DFT results

gas-phase ion-pair formation e⁻ + InH2(NHtBu) → InH(NHtBu)⁺ + H⁻ + e⁻ by ωB97M-V//ωB97X-D3(BJ) (remark: not checked against measurements) => thermochemical threshold energy at 0 K 8.50 eV
the gas-phase dissociative ionization e⁻ + AlCl(NEtMe) → Al(NEtMe) + Cl⁺ + 2 e⁻ by r2SCAN-D4//ωB97X-D3(BJ) (remark: not checked against measurements) => thermochemical threshold energy at 0 K 16.67 eV
gas-phase dissociative electron attachment e⁻ + ZnMe(CH2Ph) → Zn(CH2Ph)⁻ + CH3 by PBE0-D3(BJ)//ωB97X-D3(BJ) (remark: not checked against measurements) => thermochemical threshold energy at 0 K 1.65 eV
the gas-phase ion-pair formation e⁻ + TiFCl3 → TiCl3⁺ + F⁻ + e⁻ by PBE0-D3(BJ)//ωB97X-D3(BJ) (remark: not checked against measurements) => thermochemical threshold energy at 0 K 11.08 eV
gas-phase dissociative ionization e⁻ + SiMe2(NHMe) → SiMe(NHMe)⁺ + CH3 + 2 e⁻ by CCSD(T)//ωB97X-D3(BJ) (remark: not checked against measurements) => thermochemical threshold energy at 0 K 9.76 eV
OAc⁻ formation by electron attachment to gas-phase AcOH with loss of a neutral hydrogen atom, parent molecule: acetic acid by r2SCAN-D4//ωB97X-D3(BJ) (remark: not checked against measurements) => thermochemical threshold energy at 0 K 1.37 eV
gas-phase dissociative ionization e⁻ + RhCp(CO)(NMe3) → Rh(CO)(NMe3)⁺ + Cp + 2 e⁻ by r2SCAN-D4//ωB97X-D3(BJ) (remark: not checked against measurements; a ground state's spin is unsure) => thermochemical threshold energy at 0 K 9.67 eV
WF⁺ + H + 2e⁻ channel in electron ionization of gaseous WHF by ωB97M-V//ωB97X-D3(BJ) (remark: not checked against measurements) => thermochemical threshold energy at 0 K 11.10 eV
gas-phase dissociative electron attachment e⁻ + CF3COMe → CF3 + CH3CO⁻, parent molecule: 1,1,1-trifluoroacetone by r2SCAN-D4//ωB97X-D3(BJ) (remark: not checked against measurements) => thermochemical threshold energy at 0 K 3.05 eV
electron-impact production of F⁺ from gaseous SiF with neutral Si and 2 free electrons in the final state by PBE0-D3(BJ)//ωB97X-D3(BJ) (remark: not checked against measurements) => thermochemical threshold energy at 0 K 23.37 eV
electron-impact dissociative attachment of PH2Cl gas forming PH2 and Cl⁻ by ωB97M-V//ωB97X-D3(BJ) (remark: not checked against measurements) => thermochemical threshold energy at 0 K -0.20 eV
OH⁻ formation via the gas-phase ion-pair process Ba(OH) + e → OH⁻ + Ba⁺ + e by PBE0-D3(BJ)//ωB97X-D3(BJ) (remark: not checked against measurements) => thermochemical threshold energy at 0 K 8.08 eV